Relaxed structures from a DFT study of the N vacancy at the perfect basal screw dislocation in AlN (P63mc)

They can include metastable forms and reference structures, such as a clean host or a free molecule. Learned potentials proposed many of the starting structures, and made any amorphous part.

The defect in the dipole's cell (Al288N287, net moment 1 μB), relaxed in r2SCAN:
575
Lattice="16.2484 -14.9327 1.5532 16.1962 14.9327 -1.5536 0 0 12.4276" pbc="T T T"
N 22.725 7.205 -0.692
Al 10.131 7.762 -0.588
Al 20.93 7.776 -0.49
N 20.935 9.671 -0.463
N 20.946 4.717 -0.379
Al 11.945 5.28 -0.378
N 11.928 7.176 -0.432
N 17.33 7.177 -0.365
Al 15.534 7.765 -0.356
N 15.533 9.661 -0.36
Al 11.929 10.244 -0.446
Al 17.327 10.252 -0.358
N 15.547 4.686 -0.271
Al 17.338 5.281 -0.284
N 17.321 12.149 -0.29
Al 15.527 12.737 -0.265
N 11.93 2.189 -0.152
Al 20.934 2.82 -0.211
N 17.341 2.197 -0.089
Al 15.544 2.788 -0.113
N 15.564 -0.296 0.134
Al 17.352 0.298 0.119
N 20.961 -0.295 0.217
Al 11.96 0.288 0.167
N 3.772 2.197 0.182
N 25.453 2.21 0.232
Al 29.06 2.791 0.162
N 17.353 -2.783 0.308
Al 15.561 -2.194 0.277
Al 22.719 0.362 0.319
N 11.966 -2.794 0.36
Al 20.962 -2.194 0.409
N 10.2 -0.308 0.355
Al 10.177 -2.194 0.501
Al 7.443 2.786 0.521
N 10.167 -5.257 0.61
Al 22.762 -4.67 0.648
N 22.753 -2.765 0.636
N 7.44 4.682 0.587
Al 25.486 5.323 0.555
Al 23.775 2.918 0.825
N 26.381 -5.272 0.943
Al 6.535 -4.674 0.921
N 23.701 4.785 0.868
N 9.214 7.168 0.948
Al 23.648 7.762 0.85
N 6.522 -2.775 0.954
Al 9.226 5.268 0.959
Al 26.384 -2.188 1.055
N 20.026 7.182 1.084
Al 12.837 7.764 1.128
N 12.837 9.658 1.113
Al 20.025 10.252 1.11
N 28.172 -2.793 1.199
Al 4.73 -2.202 1.167
N 26.386 -0.296 1.199
N 9.178 2.185 1.243
N 12.852 4.685 1.202
Al 20.035 5.288 1.18
N 14.632 7.175 1.197
Al 18.231 7.768 1.178
N 18.23 9.663 1.186
Al 14.63 10.248 1.194
Al 6.48 0.321 1.302
N 18.249 4.686 1.276
Al 14.643 5.278 1.265
N 14.625 12.144 1.272
Al 18.224 12.737 1.27
N 4.718 -0.305 1.37
N 31.772 -0.298 1.432
Al 28.16 0.289 1.389
N 20.07 2.186 1.419
Al 12.844 2.79 1.386
Al 18.257 2.787 1.44
Al 1.114 0.298 1.457
N 14.633 2.193 1.452
N 14.65 -12.739 1.661
Al 18.239 -12.138 1.695
N 12.876 -0.302 1.736
N 18.262 -0.296 1.699
Al 14.656 0.294 1.668
Al 20.051 0.292 1.731
N 28.14 2.19 1.698
N 18.256 -10.239 1.839
Al 14.665 -9.653 1.844
N 14.661 -2.788 1.845
Al 4.681 2.803 1.778
Al 26.364 2.798 1.841
N 12.873 -10.245 1.898
Al 20.047 -9.643 1.931
N 14.659 -7.757 1.913
Al 18.253 -7.165 1.936
N 18.257 -5.27 1.931
Al 14.66 -4.683 1.92
Al 12.869 -2.197 1.887
Al 18.256 -2.197 1.854
Al 9.222 0.271 1.901
N 6.435 2.173 1.939
N 20.049 -7.749 2.025
Al 12.865 -7.165 1.979
N 12.867 -5.273 1.996
Al 20.053 -4.685 2.01
N 20.047 -2.788 1.959
N 9.26 -7.725 2.145
N 9.238 -2.779 2.099
N 23.658 -0.227 2.065
N 26.373 4.683 2.073
Al 6.505 5.267 2.13
Al 23.669 -7.172 2.248
N 23.674 -5.269 2.224
Al 9.25 -4.68 2.185
Al 23.659 -2.163 2.204
N 7.455 -5.266 2.449
N 22.729 7.158 2.425
Al 25.464 -4.674 2.478
Al 7.455 -2.192 2.497
Al 22.741 5.245 2.479
Al 10.131 7.76 2.515
N 25.444 -2.766 2.568
N 10.158 4.68 2.56
Al 20.939 7.761 2.619
N 20.939 9.66 2.643
N 3.819 -2.785 2.722
N 7.501 -0.297 2.709
N 20.946 4.683 2.734
Al 11.945 5.279 2.727
N 11.928 7.175 2.674
N 17.329 7.175 2.738
Al 15.534 7.764 2.749
N 15.533 9.66 2.746
Al 11.929 10.243 2.659
Al 17.327 10.251 2.749
Al 29.079 -2.198 2.779
Al 25.413 0.293 2.762
Al 10.155 2.794 2.784
N 15.545 4.686 2.833
Al 17.337 5.279 2.818
N 17.321 12.147 2.816
Al 15.527 12.737 2.84
N 29.077 -0.301 2.927
N 2.022 -0.298 2.984
Al 3.804 0.306 2.972
Al 30.861 0.293 3.002
N 11.93 2.189 2.952
N 17.329 2.193 3.004
Al 15.539 2.788 2.986
Al 20.972 2.773 2.95
N 17.338 -12.737 3.224
Al 15.549 -12.145 3.233
N 15.562 -0.298 3.239
Al 17.348 0.296 3.225
N 20.929 -0.325 3.348
Al 11.959 0.287 3.272
N 3.771 2.197 3.289
Al 29.045 2.788 3.271
N 15.561 -10.247 3.383
Al 17.353 -9.651 3.4
N 17.353 -2.787 3.414
Al 15.56 -2.196 3.383
N 25.352 2.175 3.366
N 20.956 -10.231 3.484
Al 11.969 -9.652 3.48
N 11.956 -7.756 3.538
N 17.352 -7.756 3.479
Al 15.558 -7.168 3.469
N 15.56 -5.273 3.474
Al 17.354 -4.683 3.476
N 11.964 -2.797 3.467
Al 20.941 -2.222 3.526
N 10.2 -0.31 3.461
Al 20.959 -7.169 3.598
N 20.963 -5.27 3.583
Al 11.962 -4.688 3.558
Al 10.176 -2.195 3.608
Al 22.702 0.219 3.606
Al 7.443 2.786 3.628
Al 10.162 -7.163 3.696
N 10.165 -5.267 3.726
N 22.741 -2.773 3.744
N 7.441 4.682 3.694
Al 25.431 5.252 3.677
N 22.752 -7.765 3.775
Al 22.757 -4.678 3.753
Al 23.539 2.704 3.945
N 26.382 -5.274 4.043
Al 6.536 -4.677 4.027
N 23.644 4.63 4.023
Al 23.64 7.753 3.956
N 6.522 -2.777 4.062
Al 9.227 5.268 4.066
N 9.215 7.168 4.054
Al 26.383 -2.19 4.167
N 20.025 7.174 4.188
Al 12.837 7.762 4.234
N 12.838 9.655 4.219
Al 20.027 10.246 4.215
N 28.173 -2.796 4.304
Al 4.731 -2.203 4.275
N 26.391 -0.302 4.309
N 9.179 2.185 4.349
N 12.851 4.684 4.308
Al 20.028 5.279 4.286
N 14.633 7.174 4.303
Al 18.231 7.764 4.283
N 18.231 9.66 4.292
Al 14.631 10.247 4.3
Al 6.48 0.321 4.408
N 18.234 4.692 4.381
Al 14.642 5.278 4.37
N 14.628 12.143 4.377
Al 18.225 12.735 4.376
N 4.718 -0.305 4.477
N 31.772 -0.298 4.535
Al 28.157 0.29 4.496
N 19.987 2.188 4.517
Al 12.842 2.79 4.491
Al 18.217 2.795 4.539
Al 1.114 0.297 4.562
N 14.631 2.193 4.556
N 14.64 -12.74 4.768
Al 18.238 -12.139 4.801
N 12.874 -0.303 4.841
N 18.24 -0.304 4.81
Al 14.654 0.293 4.773
Al 20.017 0.301 4.846
N 28.113 2.192 4.801
N 18.255 -10.24 4.946
Al 4.681 2.803 4.885
N 12.867 -10.249 5.006
Al 14.66 -9.656 4.951
Al 20.047 -9.645 5.038
N 14.656 -7.76 5.02
Al 18.251 -7.168 5.043
N 18.253 -5.274 5.039
Al 14.659 -4.686 5.027
N 14.66 -2.79 4.951
Al 12.867 -2.199 4.994
Al 18.249 -2.201 4.965
Al 9.222 0.271 5.006
N 6.436 2.173 5.046
Al 26.316 2.787 4.963
N 20.047 -7.752 5.132
Al 12.862 -7.171 5.086
N 12.866 -5.278 5.103
Al 20.049 -4.693 5.123
N 20.037 -2.8 5.077
N 9.236 -2.779 5.206
N 23.72 -0.359 5.19
N 26.361 4.675 5.187
Al 6.506 5.266 5.237
N 9.236 -7.775 5.256
N 23.675 -5.271 5.33
Al 9.246 -4.679 5.292
Al 23.679 -2.233 5.333
Al 23.669 -7.175 5.354
N 22.731 7.148 5.532
N 7.454 -5.274 5.554
Al 25.474 -4.694 5.588
Al 7.454 -2.191 5.603
Al 22.729 5.236 5.605
Al 10.133 7.754 5.625
N 25.467 -2.8 5.681
N 10.158 4.68 5.667
Al 20.938 7.754 5.723
N 20.939 9.655 5.749
N 3.82 -2.789 5.828
N 7.501 -0.297 5.815
N 20.93 4.69 5.841
Al 11.946 5.278 5.835
N 11.931 7.173 5.781
N 17.328 7.178 5.846
Al 11.934 10.237 5.768
Al 29.082 -2.2 5.884
Al 25.435 0.264 5.892
N 22.62 2.132 5.911
Al 10.154 2.794 5.891
N 15.54 4.687 5.941
Al 17.331 5.283 5.926
Al 15.533 7.765 5.856
N 15.533 9.66 5.852
Al 17.328 10.25 5.854
N 17.322 12.146 5.922
Al 15.529 12.736 5.946
N 29.085 -0.302 6.029
Al 20.899 2.788 6.032
N 2.023 -0.299 6.089
Al 3.805 0.306 6.079
Al 30.866 0.293 6.106
N 11.93 2.189 6.059
N 17.313 2.194 6.115
Al 15.528 2.79 6.096
N 17.337 -12.737 6.329
Al 15.547 -12.145 6.337
N 15.554 -0.3 6.348
Al 17.337 0.297 6.334
N 20.932 -0.324 6.444
Al 11.959 0.287 6.379
N 3.772 2.197 6.395
Al 29.044 2.788 6.367
N 15.561 -10.247 6.488
Al 17.352 -9.652 6.507
N 17.348 -2.789 6.524
Al 15.556 -2.197 6.491
N 25.401 2.171 6.526
N 20.956 -10.231 6.591
Al 11.955 -9.658 6.583
N 11.95 -7.76 6.643
N 17.351 -7.757 6.587
Al 15.556 -7.169 6.575
N 15.559 -5.275 6.581
Al 17.352 -4.684 6.584
N 11.962 -2.799 6.573
Al 20.95 -2.215 6.633
N 10.199 -0.309 6.567
Al 22.694 0.316 6.572
Al 20.957 -7.174 6.706
N 20.961 -5.278 6.692
Al 11.958 -4.692 6.662
Al 10.176 -2.195 6.714
Al 7.443 2.786 6.736
Al 10.153 -7.175 6.795
N 10.162 -5.275 6.826
N 7.441 4.681 6.802
Al 25.447 5.273 6.79
N 22.753 -7.767 6.882
Al 22.755 -4.693 6.868
N 22.739 -2.8 6.861
Al 6.535 -4.678 7.132
Al 23.643 7.756 7.06
N 26.387 -5.282 7.157
N 6.522 -2.778 7.167
Al 23.671 2.789 7.23
N 23.667 4.684 7.156
Al 9.227 5.266 7.175
N 9.216 7.165 7.163
Al 26.397 -2.208 7.276
N 20.023 7.18 7.297
Al 12.838 7.761 7.342
N 12.84 9.653 7.328
Al 20.026 10.247 7.32
N 28.185 -2.804 7.412
Al 4.731 -2.203 7.381
N 26.42 -0.323 7.42
N 12.85 4.685 7.416
Al 20.023 5.287 7.391
N 14.633 7.174 7.411
Al 18.229 7.767 7.39
N 18.23 9.662 7.399
Al 14.632 10.246 7.407
Al 6.48 0.321 7.515
N 9.179 2.185 7.457
N 18.23 4.694 7.489
Al 14.641 5.278 7.479
N 14.633 12.141 7.485
Al 18.224 12.735 7.483
N 4.718 -0.306 7.583
N 31.776 -0.298 7.64
Al 28.178 0.284 7.603
N 19.978 2.19 7.622
Al 12.84 2.79 7.601
Al 18.209 2.795 7.646
Al 1.117 0.297 7.668
N 14.627 2.194 7.668
N 14.641 -12.739 7.869
Al 18.239 -12.139 7.906
N 12.872 -0.303 7.949
N 18.241 -0.302 7.914
Al 14.651 0.293 7.882
Al 20.021 0.302 7.94
N 28.153 2.186 7.914
Al 4.681 2.803 7.992
N 12.866 -10.249 8.108
N 18.256 -10.24 8.052
Al 14.659 -9.656 8.055
Al 20.047 -9.645 8.146
N 14.655 -7.759 8.126
N 18.255 -5.272 8.146
Al 14.658 -4.685 8.133
N 14.658 -2.79 8.06
Al 12.866 -2.199 8.1
Al 18.25 -2.2 8.07
Al 9.223 0.272 8.113
Al 26.38 2.796 8.065
N 20.048 -7.753 8.241
Al 12.86 -7.169 8.189
Al 18.253 -7.167 8.15
N 12.865 -5.276 8.208
Al 20.051 -4.687 8.229
N 20.04 -2.792 8.185
N 23.723 -0.31 8.236
N 6.435 2.173 8.153
N 9.238 -2.779 8.311
N 26.383 4.685 8.294
Al 6.505 5.266 8.345
N 9.243 -7.76 8.366
N 23.678 -5.278 8.441
Al 9.248 -4.68 8.395
Al 23.678 -2.2 8.418
Al 23.671 -7.178 8.464
N 22.728 7.175 8.642
N 7.454 -5.271 8.659
Al 25.472 -4.691 8.695
Al 7.455 -2.19 8.709
Al 22.729 5.276 8.713
Al 10.133 7.757 8.733
N 25.462 -2.793 8.786
N 10.159 4.679 8.775
Al 20.933 7.767 8.831
N 3.82 -2.788 8.933
N 7.502 -0.297 8.921
N 22.655 2.165 8.936
N 20.935 4.704 8.945
Al 11.946 5.278 8.943
N 11.931 7.174 8.89
N 20.938 9.665 8.857
Al 11.933 10.239 8.874
Al 29.088 -2.203 8.992
Al 25.448 0.274 8.969
Al 10.155 2.793 9
N 15.54 4.687 9.049
Al 17.331 5.284 9.035
N 17.327 7.179 8.954
Al 15.532 7.765 8.964
N 15.533 9.66 8.961
Al 17.327 10.251 8.962
N 17.322 12.148 9.03
N 29.097 -0.307 9.139
Al 20.908 2.803 9.114
Al 15.528 12.736 9.055
N 2.022 -0.298 9.197
Al 3.804 0.306 9.186
Al 30.874 0.292 9.213
N 11.931 2.19 9.169
N 17.315 2.196 9.227
Al 15.53 2.79 9.205
N 17.34 -12.738 9.434
Al 15.551 -12.144 9.44
Al 17.341 0.298 9.44
N 15.556 -0.298 9.455
N 20.945 -0.304 9.542
Al 11.96 0.288 9.487
N 3.772 2.197 9.502
Al 29.071 2.793 9.474
N 15.563 -10.246 9.592
Al 17.354 -9.65 9.612
N 17.35 -2.786 9.631
Al 15.558 -2.196 9.598
Al 22.707 0.329 9.636
N 25.412 2.193 9.605
N 20.957 -10.232 9.699
Al 11.971 -9.648 9.69
N 17.352 -7.755 9.694
Al 15.558 -7.167 9.68
N 15.56 -5.272 9.687
Al 17.354 -4.681 9.691
N 11.964 -2.796 9.681
Al 20.956 -2.201 9.734
N 10.2 -0.308 9.674
N 11.956 -7.752 9.751
Al 20.96 -7.169 9.813
N 20.965 -5.271 9.798
Al 11.962 -4.687 9.768
Al 10.177 -2.193 9.82
Al 7.443 2.786 9.843
Al 10.161 -7.162 9.9
N 10.165 -5.266 9.932
N 7.441 4.681 9.909
Al 25.457 5.292 9.888
N 22.753 -7.767 9.991
Al 22.759 -4.678 9.97
N 22.747 -2.778 9.958
Al 6.535 -4.672 10.237
N 23.673 4.701 10.247
Al 23.647 7.781 10.164
N 26.386 -5.279 10.264
N 6.522 -2.774 10.273
Al 23.684 2.809 10.297
Al 9.226 5.268 10.281
N 9.215 7.168 10.27
Al 26.397 -2.199 10.376
N 20.022 7.186 10.404
N 12.837 9.656 10.437
Al 20.024 10.253 10.428
N 28.184 -2.801 10.518
Al 4.73 -2.202 10.487
N 26.424 -0.31 10.511
N 12.852 4.685 10.525
Al 20.023 5.293 10.497
N 14.633 7.175 10.52
Al 12.837 7.763 10.45
Al 18.227 7.769 10.498
N 18.229 9.664 10.507
Al 14.63 10.248 10.516
Al 6.48 0.321 10.622
N 9.178 2.185 10.564
N 18.235 4.694 10.595
Al 14.643 5.278 10.588
N 14.627 12.144 10.593
Al 18.224 12.737 10.591
N 4.718 -0.304 10.69
Al 28.184 0.289 10.703
N 20.003 2.203 10.723
Al 12.844 2.79 10.71
N 31.775 -0.298 10.752
Al 1.116 0.298 10.777
N 14.634 2.195 10.779
Al 18.224 2.796 10.751
N 14.658 -12.74 10.978
Al 18.239 -12.138 11.014
N 18.253 -0.297 11.019
Al 14.655 0.294 10.99
Al 20.035 0.312 11.044
N 28.168 2.191 11.01
N 12.875 -0.301 11.057
Al 4.681 2.804 11.099
Al 26.407 2.818 11.142
N 12.879 -10.244 11.214
N 18.255 -10.239 11.159
Al 14.669 -9.652 11.162
N 14.66 -7.756 11.233
Al 14.661 -4.682 11.24
N 14.661 -2.787 11.167
Al 12.868 -2.197 11.207
Al 18.255 -2.195 11.175
Al 9.223 0.271 11.221
Al 20.047 -9.644 11.252
N 20.048 -7.75 11.347
Al 12.867 -7.163 11.295
Al 18.254 -7.164 11.257
N 12.868 -5.271 11.315
N 18.258 -5.269 11.252
Al 20.054 -4.681 11.334
N 20.047 -2.784 11.287
N 23.73 -0.291 11.342
N 6.435 2.173 11.26
N 9.239 -2.772 11.417
N 26.395 4.704 11.387
N 9.246 -7.744 11.469
N 23.677 -5.269 11.546
Al 9.251 -4.67 11.501
Al 23.681 -2.183 11.519
Al 6.505 5.267 11.451
Al 23.67 -7.172 11.57
N 7.458 -5.254 11.765
Al 25.471 -4.682 11.799
Al 7.454 -2.191 11.817
Al 22.73 5.318 11.791
N 25.463 -2.783 11.887
N 10.158 4.68 11.881
N 3.819 -2.784 12.041
N 7.501 -0.296 12.029
N 22.678 2.193 11.981
Al 29.082 -2.199 12.1
Al 25.459 0.292 12.054
Al 10.154 2.794 12.106
N 2.022 -0.297 12.305
N 29.083 -0.302 12.251
Al 3.804 0.306 12.293
Al 30.866 0.293 12.324
N 17.341 -12.737 12.544
Al 15.554 -12.144 12.552
N 15.564 -10.245 12.702
Al 17.355 -9.65 12.72
N 20.956 -10.231 12.805
Al 11.983 -9.639 12.793
N 17.353 -7.754 12.8
Al 15.559 -7.166 12.789
N 15.561 -5.271 12.795
Al 17.355 -4.68 12.797
N 11.963 -7.745 12.856
Al 20.961 -7.167 12.918
N 20.968 -5.267 12.903
Al 11.965 -4.684 12.876
Al 10.169 -7.149 13.004
N 22.753 -7.766 13.096
